zinc-blende gallium(III) phosphide in F-43m, no. 216, V_P-Mg_Ga complex, charge -1, spin 1/2, about Cs symmetry, nucleus: P with 4 Ga at 2.36 to 2.41 Å, 2.41 Å from the atom with the most spin by HSE06 hybrid DFT (remark: the isotropic part lacks core polarization) → smallest-magnitude principal value of the ³¹P hyperfine tensor 50.7 MHz, ³¹P principal hyperfine coupling constant (intermediate in magnitude) 52.8 MHz, ³¹P principal hyperfine coupling constant (largest in magnitude) 74.0 MHz
the reaction CH3OH* → CH3O* + H* on Ru(10-15) precovered with 1.8 (Cp) per nm², 1.69 nm² cell by optB88-vdW//rev-vdW-DF2 (remark: the same calculation in rev-vdW-DF2 missed its lab check on clean surfaces' barriers; any barrier to entering the layer is left out) → transition-state energy relative to the gas-phase reactant -0.27 eV
H abstraction from HCOOH* forming COOH* and H* on Rh(111) functionalized with 1.3 acac per nm², 1.57 nm² cell, acac: acetylacetonate by r2SCAN+rVV10//rev-vdW-DF2 (remark: the same calculation in rev-vdW-DF2 missed its lab check on clean surfaces' barriers; the slab's lower magnetic state isn't used; the clean surface's value is doubtful; the clean surface's cell may differ in width) → ΔE_a,app (covered − clean), with gas-phase reference states -0.10 eV
tetragonal (P42/nmc) ZrO2 with Nd on 6.25% of the cation sites and compensating vacancies on 1.56% of the O sites, clamped to the polar phase's (001) plane at -2% biaxial strain, in its own lowest orientation, one quasi-random Zr30Nd2O63 cell by DFT-LDA (remark: not checked against measurements) → minimum pseudocubic lattice parameter 4.938 Å, intermediate axis length of the pseudocubic unit cell 5.110 Å, largest pseudocubic lattice parameter 5.129 Å
HfSiO4 in I41/amd, F on O's site next to Si on Hf's site, charge 0, spin 1/2, about C1 symmetry, nucleus: O with 2 Si at 1.67 to 1.75 Å and 1 Hf at 2.25 Å, 1.75 Å from the atom with the most spin by HSE06 hybrid DFT → ¹⁷O principal hyperfine coupling constant (smallest in magnitude) -13.2 MHz, intermediate-magnitude principal value of the ¹⁷O hyperfine tensor -13.4 MHz, ¹⁷O principal hyperfine coupling constant (largest in magnitude) -31.8 MHz, core-polarization contribution to the ¹⁷O isotropic hyperfine coupling constant 4.42 MHz
N(CH3)2* → CH3NCH2* + H* on Al-terminated Al3Ta(110) with 17.2 Al/nm² preadsorbed, lateral cell area: 1.4 nm² by r2SCAN+rVV10//rev-vdW-DF2 (remark: the same calculation in rev-vdW-DF2 missed its lab check on clean surfaces' barriers; the surface itself rearranges; the barrier may be too high, as the path starts above the reactants' lowest state; the saddle has no imaginary mode on a rigid slab) → reverse activation energy relative to the separately adsorbed products 1.11 eV
the second intermediate in the aqueous oxidation of the Si-Ge bond of SiH(OH)2-GeH3 (a cluster model of SiGe) by H2SO5, 3 further explicit waters, etchant at 1 mol/L, its parts already together, multistep oxidation; at this point: adduct by B3LYP-D4/C-PCM → Si–Ge distance to the leaving group 2.400 Å
N solute at the Σ5 (210)[001] STGB in bcc W, interstitial segregant, 1.11 atoms/nm² of boundary by PBEsol + Landauer transport (remark: the same calculation in r2SCAN missed its lab check on pure metals' clean boundaries; the functionals differ widely on the added resistance; may not be converged) → segregation-induced change in GB specific resistance -0.040 fΩ m², specific resistance (resistance × area) 1.29 fΩ m², mean electron reflection probability 54.7 %, Landauer–Büttiker conductance per unit area 0.4233 ×10¹⁵ S/m²
CdF2 (111), reaction Cd* + 2 F* + HNMe2(g) → Cd vacancy + CdF(NMe2)(g) + HF(g) at a top Cd atom (originally bonded to 7 F), A = 1.50 nm² per surface cell by HSE06-D3(BJ)//r2SCAN+rVV10 (remark: r2SCAN+rVV10 missed its lab check on which materials etch) → net reaction energy per atom removed 4.76 eV
hydroxylated monoclinic HfO2(001), with 7.6 bridging OH per nm², then modified (OH replaced by Cl: 0.9 per nm²), recoil ejection of Cl from the surface, Cl recoil perpendicular to and away from the surface, outermost site, 2 Cl–Hf surface bonds, cell area 1.06 nm², 0 K by r2SCAN molecular dynamics (remark: not checked against measurements; it probably comes clear as an ion, and the cost of making it neutral is counted) → estimated final outward KE of ejected Cl following a recoil of 6.525 eV 0.06 eV
layered hexagonal (held flat) AlN with Mg on 16.7% of the cation sites and Hf on 16.7% of the cation sites, clamped to the wurtzite phase's (0001) plane at +1% biaxial strain, one quasi-random Al32Mg8Hf8N48 cell by r2SCAN+rVV10 → effective coordination number of nitrogen 3.8, average bond length of N 1.918 Å
ordered Hf0.5Zr0.5O2 in Pc, no. 7, S_O, at an O site coordinated by 2 Hf and 2 Zr (mean distance 2.19 Å), magnetic moment 0 μB in charge state +4 and 1 μB in charge state +3, metastable configuration in charge state +3 by r2SCAN meta-GGA (remark: it has rearranged away from the named sites; one charge is never the lowest (negative U); such values missed their lab check) → Franck–Condon energy E_FC in final charge state +4, from the ground-state geometry of initial charge state +3 2.35 eV, Franck–Condon energy E_FC in final charge state +3, from the ground-state geometry of initial charge state +4 1.98 eV
nickel monoaluminide (NiAl) in Pm-3m, no. 221, strained along the (110) plane normal, no lateral cell relaxation by r2SCAN meta-GGA (remark: past the first instability in r2SCAN) → minimum phonon frequency over q-points commensurate with a small supercell at a tensile strain of 12% (excluding acoustic modes at Γ, imaginary given as negative) -0.74 THz, minimum phonon frequency over q-points commensurate with a small supercell at a tensile strain of 18% (excluding acoustic modes at Γ, imaginary given as negative) -2.58 THz
CH3OH* on Si-terminated ZrSi2(021) (c < a < b) by r2SCAN+rVV10//rev-vdW-DF2 (remark: the same calculation in rev-vdW-DF2 missed its lab check on binding energies) → Gibbs adsorption energy within the harmonic approximation at 200 °C and 10 Pa 0.38 eV, Gibbs adsorption energy within the harmonic approximation at 300 °C and 10 Pa 0.62 eV, Gibbs adsorption energy within the harmonic approximation at 400 °C and 10 Pa 0.85 eV
BN in F-43m, interstitial Fe, charge +1, 1 unpaired electron, no free-carrier scattering, 1e20 defects/cm³ by r2SCAN + T-matrix and Boltzmann transport (remark: this method missed its lab check on dopants that give free carriers; the defect's scattering is probably a little low; leaves out scattering by the defect's spin or reorientation; rough, as an atom is too loosely held to be harmonic) → phonon heat conductivity at a temperature of 200 K 130 W/mK, phonon heat conductivity at a temperature of 400 K 160 W/mK, phonon heat conductivity at a temperature of 600 K 162 W/mK
ordered Mg0.25Zn0.75Se in P-43m, no. 215, Re_Zn, chemically ordered alloy by r2SCAN with HSE06 band edges (remark: such peaks were too low in GaN) → peak emission energy E_em for electron capture at charge +2 (if radiative) 1.59 eV